Calculated properties

Calculations on xieite (ferrous chromite) with r2SCAN+U yield a B/G of 2.30, a longitudinal sound velocity of 7.73 km/s, a S-wave velocity V<sub>S</sub> of 4.06 km/s, a mean acoustic wave velocity of 4.54 km/s, a Debye temperature θ<sub>D</sub> of 636 K and a κ<sub>ph</sub>,min of 2.0 W/m·K. Measurements on FeCr2O4 (Fd-3m) find a longitudinal speed of sound of 8.65 km/s (298 K). Measurements on FeCr2O4 (spinel, Fd-3m) find a Debye temperature of 371 K (single crystal, from elastic constants, from single-crystal elastic constants, apparently counted per formula unit rather than per atom).